Computed values

hydroxylated anatase TiO2(001), with 4.7 terminal OH per nm², O atom (in C4H11O3Ti; bonded to C and Ti, and to Ti of the surface) of the adsorbed product of the step O-Ti(OEt)3* + H2O → O-Ti(OH)(OEt)2* + EtOH (earlier: Ti(OEt)4 monomer binds at O-H and loses OEt as EtOH), coverage 0.78 per nm² by r²SCAN on r²SCAN+rVV10 geometries (remark: the real surface's full reconstruction is left out; the product may have lower forms) → Bader charge of O (ground state) -1.17 e, Bader charge of O (with the core hole, counting its charge) -0.73 e, adsorbate's gain of Bader electrons with the core hole (which overstates the charge transfer) 0.29
hydroxyl-covered (0001) face of alpha-Al2O3 bearing 15.3 bridged OH groups per square nanometre, surface O atom (bonded to 2 Al, and to Sb of the adsorbate; accepting an H bond from O; 0.1 Å above the adsorbate-free surface's top heavy atom) beside the adsorbed product of the step O-H* + Sb(NMe2)3 → O-Sb(NMe2)2* + HNMe2, surface coverage 0.73 nm⁻² by r²SCAN on r²SCAN+rVV10 geometries (remark: the product may have lower forms; less sure, as electrons probably drifted into a level that the hole pulls down) → Bader charge of O (with the core hole, counting its charge) -0.87 e
m-HfO2, nitrogen dopant on an oxygen site complexed with interstitial copper, defect charge +2, O site with CN = 3, host d(O–Hf) = 2.04–2.14 Å by r2SCAN meta-GGA → Bader charge of O (one atom 2.9 Å from the defect's centre) -1.36 e, Bader charge of O (one atom 3.0 Å from the defect's centre, the lower in value of 2 sorts there) -1.36 e, Bader charge of O (one atom 3.0 Å from the defect's centre, the higher in value of 2 sorts there) -1.29 e, Bader charge of O (one atom 3.1 Å from the defect's centre) -1.30 e, Bader charge of Hf (one atom 3.2 Å from the defect's centre) 2.61 e, Bader charge of Hf (one atom 3.7 Å from the defect's centre) 2.67 e
hexagonal La2O3, germanium dopant on a lanthanum site complexed with a germanium dopant on a lanthanum site, defect charge -2, O site with CN = 4, host d(O–La) = 2.37–2.45 Å by r2SCAN meta-GGA → Bader charge of O (one atom 1.0 Å from the defect's centre) -1.35 e, Bader charge of La (one atom 2.2 Å from the defect's centre) 2.10 e, Bader charge of O (one atom 2.6 Å from the defect's centre) -1.37 e, Bader charge of O (one atom 2.8 Å from the defect's centre) -1.38 e, Bader charge of O (one atom 3.0 Å from the defect's centre) -1.37 e, Bader charge of O (one atom 3.2 Å from the defect's centre) -1.34 e
monoclinic ZrO2, carbon dopant on an oxygen site complexed with a strontium dopant on a zirconium site, defect charge +2, O site with CN = 3, host d(O–Zr) = 2.05–2.16 Å by r2SCAN meta-GGA → Bader charge of O (one atom 3.1 Å from the defect's centre) -1.35 e, Bader charge of O (one atom 3.2 Å from the defect's centre) -1.31 e, Bader charge of O (one atom 3.4 Å from the defect's centre, the lower in value of 2 sorts there) -1.37 e, Bader charge of O (one atom 3.4 Å from the defect's centre, the higher in value of 2 sorts there) -1.28 e, Bader charge of Zr (one atom 3.4 Å from the defect's centre) 2.62 e, Bader charge of Zr (mean over 2 atoms 3.9 Å from the defect's centre) 2.62 e
low-cristobalite SiO2 (101) facet terminated by single silanols at 4.9/nm², surface O atom (bonded to Si, and to Al of the adsorbate; 0.3 Å below the adsorbate-free surface's top heavy atom) beside the adsorbed product of the step O-AlMe(OiPr)* → O-AlHMe* + Me2C=O (earlier: AlMe2(OiPr) monomer binds at O-H and loses Me as CH4), surface coverage 0.61 nm⁻² by r²SCAN on r²SCAN+rVV10 geometries (remark: the product may have lower forms) → Bader charge of O (ground state) -1.63 e, Bader charge of O (with the core hole, counting its charge) -0.90 e
rutile GeO2 (space group #136), antimony dopant on a germanium site complexed with a germanium vacancy, q = -3 by r2SCAN meta-GGA → Bader charge of O (mean over 2 atoms 1.4 Å from the defect's centre) -1.24 e, Bader charge of O (mean over 2 atoms 2.4 Å from the defect's centre) -1.20 e, Bader charge of O (mean over 2 atoms 2.5 Å from the defect's centre) -1.31 e, Bader charge of O (mean over 2 atoms 3.1 Å from the defect's centre) -1.27 e, Bader charge of Ge (one atom 3.1 Å from the defect's centre) 2.58 e, Bader charge of O (mean over 2 atoms 3.2 Å from the defect's centre) -1.30 e
OH-terminated amorphous InGaZnO4 (6.9 OH nm⁻²), O atom (in a molecule with no bond to the surface; bonded to C; one of 2 alike) of intact adsorbed CoCp(CO)2, surface coverage 0.86 nm⁻² by r²SCAN on r²SCAN+rVV10 geometries (remark: one small patch, and a learned potential made the glass; the surface is metastable, as it has a lower form) → Bader charge of O (ground state) -1.18 e, Bader charge of O (with the core hole, counting its charge) -0.70 e, adsorbate's gain of Bader electrons with the core hole (which overstates the charge transfer) 0.08
periclase (MgO), sodium dopant on a magnesium site complexed with an oxygen vacancy, charge +1, atom: O with 5 Mg at 2.01 to 2.09 Å and 1 Na at 2.17 Å, 2.2 Å from the defect by r2SCAN meta-GGA → Bader charge of O (ground state) -1.65 e, change in the Bader charge of O (from the perfect crystal) 0.02 e
HfZrO4 (space group Pc), La on Zr's site next to interstitial H, polar orthorhombic phase, Hf and Zr in alternate (001) planes, charge 0 by r2SCAN meta-GGA → Bader charge of O (one atom 1.2 Å from the defect's centre) -1.34 e, Bader charge of O (one atom 2.1 Å from the defect's centre) -1.35 e, Bader charge of O (one atom 2.3 Å from the defect's centre) -1.33 e, Bader charge of O (one atom 2.5 Å from the defect's centre) -1.30 e, Bader charge of Hf (one atom 2.7 Å from the defect's centre) 2.64 e, Bader charge of O (one atom 2.8 Å from the defect's centre) -1.31 e
cubic Y2O3 (space group Ia-3), vacancy of O next to interstitial H, charge +1, atom: O with 4 Y at 2.18 to 2.35 Å, 4.6 Å from the defect by r2SCAN meta-GGA (remark: the H fills the vacancy) → Bader charge of O (ground state) -1.45 e, change in the Bader charge of O (from the perfect crystal) 0.02 e
adsorbate-free wurtzite-type ZnO(10-10), O atom (bonded to C, and to Zn of the surface) of intact adsorbed HCOOH, surface coverage 0.75 nm⁻² by r²SCAN on r²SCAN+rVV10 geometries (remark: at best metastable, as a reacted form is lower) → Bader charge of O (ground state) -1.26 e, Bader charge of O (with the core hole, counting its charge) -0.72 e, adsorbate's gain of Bader electrons with the core hole (which overstates the charge transfer) 0.35
Mo(110), with half a layer of O in threefold hollows (2×1), surface O atom (bonded to 3 Mo, and to W of the adsorbate; level with the adsorbate-free surface's top heavy atom; one of 2 alike) beside reacted WCl5 (split into Cl4W (on Mo and O) and Cl (on Mo)), coverage 0.89 per nm² by r²SCAN on r²SCAN+rVV10 geometries (remark: other products may be lower) → Bader charge of O (ground state) -1.17 e, Bader charge of O (with the core hole, counting its charge) -0.80 e, range of the initial-state O 1s shifts over the like atoms (highest less lowest) 0.28 eV
bare (010) β-Ga2O3, O atom (bonded to Mo) of intact adsorbed MoO2Cl2, surface coverage 0.73 nm⁻² by r²SCAN on r²SCAN+rVV10 geometries (remark: the surface is metastable, as it has a lower form; at best metastable, as a reacted form is lower; less sure, as electrons probably drifted into a level that the hole pulls down) → Bader charge of O (with the core hole, counting its charge) -0.48 e, adsorbate's gain of Bader electrons with the core hole (which overstates the charge transfer) 0.47
zinc-blende GaAs, gallium-on-arsenic antisite complexed with an oxygen dopant on an arsenic site, charge +1, atom: O with 3 Ga at 1.98 to 2.01 Å, part of the defect by r2SCAN meta-GGA (remark: the ground state's spin is unsure) → Bader charge of O (ground state) -1.17 e